According to RPBE, trigonal TaNbN$_{2}$ in P321, trigonal (remark: doubtful: it includes the strain energy of another functional's geometry) has an energy of mixing from TaN and NbN in the P-62m structure of -2.462 meV/atom.